quartz-type BAsO4 (space group P3121), (10-11) surface, ending in half a plane of B over BO, from the bulk band edges; r²SCAN; IP 9.2 eV
Ta4WMn (space group P4/mmm), (100) surface plane, a half-occupied layer of Ta2Mn termination above Ta2W; r²SCAN; mean of the two principal surface stresses (tension positive) 2.3 N/m
As2Te3 (space group R-3m); r2SCAN+rVV10; exfoliation energy 22.1 meV Å⁻²; per-atom exfoliation energy 63 meV per atom; ionisation energy I of the free-standing layer 5.00 eV
La4Bi2S9 (space group Pnma), Mg on La's site, site 4c at 0.32 0.25 0.27, in the growth that favours it most; r2SCAN+rVV10 with HSE06 band edges; formation energy ΔE_f with the Fermi level at the center of the bandgap 1.26 eV
GdZnAsO (space group P4/nmm), (102) surface plane, ZnO termination above As; r²SCAN; Gd magnetic moment (topmost sites, within atomic spheres) 6.83 Bohr magnetons
Ca2LaZn4Si4 (space group Immm), neutral zinc vacancy, Wyckoff position 4j (0.5, 0, 0.25), Zn-rich limit; r²SCAN; energy of formation with atoms fixed at their unrelaxed positions 1.13 eV
Mg6ZrO8 (space group Fm-3m), zirconium on the magnesium site; r2SCAN with HSE06 band edges (remark: The perfect crystal gains by a distortion that a defect or a carrier set off in another calculation, so it is probably unstable at 0 K, and these numbers are for the undistorted form); (+1/+2) double donor level above the valence band 4.51 eV; (+1/+2) double donor level below the conduction band 1.71 eV; (0/+1) donor level above the valence band 4.92 eV; (0/+1) donor level below the conduction band 1.30 eV; (-1/0) acceptor level above the valence band 5.41 eV; (-1/0) acceptor level below the conduction band 0.80 eV
CdI2-type NiO2, nickel vacancy, chemical potential limit: equilibrium with host decomposition phases; r2SCAN+rVV10 with HSE06 band edges (remark: further charges may be stable); formation energy ΔE_f with the Fermi level at the center of the bandgap 4.52 eV
NdP5 (space group P2_1/m), (110) surface plane, P termination above P and P and, on the other side, NdP termination above P; r²SCAN; surface energy γ̄ (mean of top and bottom surfaces) 0.73 J m⁻²; energy of occupied surface states above the valence band maximum 0.21 eV; tensile surface stress averaged over both faces and all in-plane directions -0.3 N/m
Gd1.5Y1.5GaO6 (space group Cmc2_1), random mixed crystal; r²SCAN; mean absolute spin magnetic moment within Gd atomic spheres 6.84 Bohr magnetons
Ag2Mo2O7 (space group P-1), nitrogen-for-oxygen substitution, on the 2i (0.14, 0.75, 0.84) site; r2SCAN with HSE06 band edges; (+2/+3) triple donor level above the valence band 0.52 eV; (+2/+3) triple donor level below the conduction band 2.56 eV; (-1/0) acceptor level above the valence band 1.05 eV; (-1/0) acceptor level below the conduction band 2.03 eV
NpS2I2 (space group C2/m); r2SCAN+rVV10; E_f -1.1 eV/atom
SrAgAsO4 (space group Cmcm), cadmium-for-silver substitution; r2SCAN with HSE06 band edges; number of unpaired electrons in the +1 charge state 0.00; number of unpaired electrons in the 0 charge state 1; number of unpaired electrons in the -1 charge state 0.00
cubic SrZrO3 (space group Pm-3m), (210) surface, ending in half a plane of SrO over ZrO2; r²SCAN; offset of the empty surface band minimum below the bulk CBM 0.24 eV; mean of the two principal surface stresses (tension positive) 2.0 N/m
LaYTe3 (space group Cmcm), zirconium-for-yttrium substitution, at the allowed chemical potentials that minimize its formation energy; r2SCAN+rVV10 with HSE06 band edges; formation energy ΔE_f with the Fermi level at the center of the bandgap 0.07 eV
Ti1.167Nb3.833Te4 (space group I4/m), random mixed crystal; r²SCAN; ΔE_mix -10.4 meV per atom; regular-solution coefficient of the mixing energy -0.105 eV per shared site; ρ 7.45 g/cc; relative excess volume V^E/V_Vegard -3.7 %